At the mBEEF level, CoFeSc (Imma, No. 74) (remark: doubtful: it includes the strain energy of another functional's geometry) shows a formation energy of -0.3 eV/atom.
At the RPA@r2SCAN level, AsF6In (R-3, No. 148) shows a formation energy of -2.2 eV/atom.
According to HSE, BaBiCa (P4/nmm, No. 129) has a formation energy of -0.8 eV/atom.
According to PBEsol+D3, CdKS4SnTl (I222, No. 23) has a formation energy of -0.8 eV/atom.
According to DFT-LDA, O8SiY4 (C2/m, No. 12) (remark: doubtful: it includes the strain energy of another functional's geometry) has a formation energy of -3.7 eV/atom.
According to GGA-PBEsol, Ti2CuAl4 (R-3m) has a formation energy of -0.1 eV/atom.
According to WC, BiLuO6Sr2 (C2/m, No. 12) (remark: doubtful: it includes the strain energy of another functional's geometry) has a formation energy of -2.6 eV/atom.
At the GGA-PBEsol level, As2Ga5NSb2 (R3m, No. 160) shows a formation energy of 0.0 eV/atom.
According to HSE, Au4Bi4Sr (I4/m, No. 87) has a formation energy of -0.2 eV/atom.
According to MACE-MPA-0 (machine-learned potential), AlCuRu (Imma, No. 74) has a formation energy of -0.1 eV/atom.
According to MS1, AlO4V (Cmcm, No. 63) (remark: doubtful: it includes the strain energy of another functional's geometry) has a formation energy of -2.7 eV/atom.
According to DFT-LDA, CoGeNiSi (Pm, No. 6) (remark: doubtful: it includes the strain energy of another functional's geometry) has a formation energy of -0.5 eV/atom.